First-principles data

Calculations on CH$_3$CH(CH$_3$)OH* → CH$_3$CH(CH$_3$)O* + H* on Mo(110) precovered with 1.8 CH$_2$CHCHCH$_2$/nm² (1.12 nm² cell) with harmonic transition-state theory on rev-vdW-DF2 (remark: this method missed its lab check on clean surfaces' barriers; the layer has a lower arrangement that the search missed; may be too fast, as any rise to the separated fragments isn't counted) yield a log10 of the forward rate constant in s⁻¹ (200 °C) of 11.6, a log10 of the forward rate constant in s⁻¹ (300 °C) of 11.8 and a log10 of the forward rate constant in s⁻¹ (400 °C) of 12.0. Calculations on C$_6$H$_6$* dissociation to cyclo[CCHCHCHCHCH]* and H* over Rh(100) with harmonic transition-state theory on RPBE//rev-vdW-DF2 yield a log10 of the forward rate constant in s⁻¹ (200 °C) of -1.0, a log10 of the forward rate constant in s⁻¹ (300 °C) of 1.5, a log10 of the forward rate constant in s⁻¹ (400 °C) of 3.2, a log10 of the backward rate constant in s⁻¹ (300 °C, per site at unit coverages) of 8.8 and a log10 of the reaction probability per collision from the gas (300 °C) of -4.9. With harmonic transition-state theory on rev-vdW-DF2, we obtain for the elementary step Ir(MeNC(Me)NMe)(CO)$_2$* → Ir(CH$_3$NC(CH$_3$)NCH$_2$)(CO)$_2$* + H* on a C$_2$H$_5$-precovered (5.0 nm⁻²) Ir(111) slab (1.61 nm² cell, Me-amd: N,N'-dimethylacetamidinate) (remark: this method missed its lab check on clean surfaces' barriers; may be too fast, as any rise to the separated fragments isn't counted) a log10 of the forward rate constant in s⁻¹ (200 °C) of 4.9, a log10 of the forward rate constant in s⁻¹ (300 °C) of 6.4, a log10 of the forward rate constant in s⁻¹ (400 °C) of 7.5 and a log10 of the reaction probability per collision from the gas (300 °C, if the layer doesn't block it) of -4.0.